| crystal | system | theory | remark | minimum segregation energy over all sites, relative to a substitutional site in bulk Mo (negative if bound) [eV] |
|---|---|---|---|---|
| Rh-doped Σ3 (112)[11̄0] symmetric tilt grain boundary in bcc Mo | Γ = 1/0.73 atoms/nm² | RPBE | the same calculation in r2SCAN missed its lab check | -0.51 |